Calculations on the yttrium iridium hydride YIrH3 [#63] with r²SCAN yield a ΔE_f of -0.72 eV/atom.

With r²SCAN, we obtain for the Ti-Ir-Pd-Al compound TiIrPdAl [#216] an average Bader volume of Ti of 9.0 Å³, an average Bader volume of Ir of 24.8 Å³, an average Bader volume of Pd of 18.6 Å³ and an average Bader volume of Al of 6.1 Å³.

With r²SCAN, we obtain for La3BS6 [#36] an average Bader volume of La of 21.5 Å³, an average Bader volume of B of 4.3 Å³ and an average Bader volume of S of 29.9 Å³.

Calculations on the Ti-V-Co compound TiVCo2 [#123] with r²SCAN yield a volume-normalised absorption cross-section of a small spherical particle in water over 400–700 nm of 7.2 μm²/μm³ and a volume-normalised absorption cross-section of a small spherical particle in water over 700–1350 nm of 4.3 μm²/μm³.

Calculations on the cobalt gallium germanide Co2Ga2Ge [#164] with r²SCAN yield a ΔE_f of -0.15 eV/atom.

Calculations on the Sr-Sc-In compound SrSc2In3 [#123] with r²SCAN yield a shortest Sc–In distance of 3.08 angstrom and a shortest Sr–In distance of 3.48 angstrom.

Calculations on C16H15N3O [P21] with r2SCAN+rVV10 yield an average Bader volume of C of 10.1 Å³, an average Bader volume of H of 6.3 Å³, an average Bader volume of O of 18.1 Å³ and an average Bader volume of N of 13.0 Å³.

With r²SCAN, we obtain for YCuAuGa2 [P4/nmm] a DOS(E_F) of 0.43 per eV per atom.